Computed values

According to PBE0-D3(BJ)//ωB97X-D3(BJ), gaseous FeCpCl(CO)2 (name: dicarbonylchloro(cyclopentadienyl)iron) (remark: not checked against measurements) has a vertical ionization energy of 7.80 eV, an adiabatic ionisation potential (AIP) of 7.56 eV, an electron affinity at the fixed neutral geometry of 0.79 eV, an adiabatic electron affinity EA_ad of 1.49 eV and an E(neutral) − E(anion) at the anion's equilibrium geometry of 2.17 eV.

At the HISS level, a carbon vacancy in cubic diamond (C) (N↑ − N↓ equivalent to 1 μB at q = +1 and 0 μB at q = 0) (remark: the spin is unsure; may be a broken-symmetry spin state) shows a configuration-coordinate difference ΔQ between the q = +1 and q = 0 equilibrium geometries of 0.29 amu^½ Å and a maximum atomic displacement between charge states +1 and 0 of 0.03 Å.

At the r²SCAN + Kubo-Greenwood on PBEsol geometries level, carbon atoms randomly occupying silicon lattice sites in TiSi$_2$ in Fddd (concentration 9% on the silicon sublattice, 6.2 per 100 sites overall, frozen ions, orientationally averaged) (remark: not checked against measurements) shows a residual resistivity ρ$_0$ of 60.5 μΩ-cm and a concentration-normalised residual resistivity of the defects of 9.8 μΩ cm per % of sites.

According to optB86b-vdW, a parallel bilayer of BN in Ab Ab stacking (biaxially strained by -4%, stacking written from the bottom layer up, anion sites capitalized) (remark: not checked against measurements; sensitive to the choice of valence shells) has an energy relative to Ab Bc stacking of 23.69 meV per unit cell and an interlayer separation measured between the facing planes of atoms of 3.504 Å.

At the DFT-PBEsol level, rutile TiO$_2$ with 1 Ti replaced by Nd and 1 interstitial hydrogen in a supercell of 8 formula units (space group P1, lowest-energy configuration sampled, fully relaxed at zero pressure, a ≤ b in the parent rutile frame) (remark: not checked against measurements; the rutile cell is partly reconstructed) shows a unit-cell edge length a of 4.771 Å, a b-axis length of 4.890 Å, a c-axis lattice constant of 3.028 Å, a V per formula unit of 35.06 Å3 and a maximum deviation of the cell angles from 90° of 6.9 degrees.

At the CCSD(T)//ωB97X-D3(BJ) level, the electron-impact fragmentation of SbHF gas into the cation SbH⁺ and the atomic anion F⁻ (remark: not checked against measurements) shows a thermodynamic threshold (T = 0 K) of 9.47 eV.

At the HSE06 on r²SCAN geometries level, an O atom (bonded to 2 In, 1 Ga and 1 Zn; 3.23 Å from the defect) at an O vacancy holding two H (charge +2; as one H on metal and a hydroxyl; the missing O was bonded to 1 In and 2 Ga; nearest metals Ga at 1.9 Å, Ga at 2.1 Å, In at 2.3 Å, Zn at 2.9 Å and Zn at 3.1 Å) in amorphous InGaZnO$_4$ (remark: such values missed their lab check; a learned potential made the glass; includes a lasting rearrangement of the glass) shows a ¹⁷O C_Q of 5.28 MHz.

At the r²SCAN-D4/SMD//B3LYP-D4 level, the aqueous cleavage of the Sn-O bond of Sn(OH)3-OZn(OH)(H2O)2 (a cluster model of an oxide of In, Ga, Zn or Sn, such as IGZO or ITO) by F⁻ (3 additional explicit water molecules, 1 M etchant, pathway in which the metal first binds the incoming group) (remark: this method missed its lab check; the metal has fewer neighbors than in many solids, so may react far more easily than its film; the metal may hold too few waters; ωB97M-V's barriers on metals are below measured ones; forms with a further bridge, which can be much lower, were left out) shows a ΔG‡ at 25 °C (maximum rise in G from the reactants or any prior minimum) of 56.0 kJ/mol and a log10 of the reaction rate per bond in 1/s from the Eyring equation at 25 °C with 1 M etchant of 3.0.